Within GFN1-xTB (tight binding), trigonal ordered NbS₀.₅Se₁.₅ (No. 156) is found to have a V/N of 17.2 Å³/atom.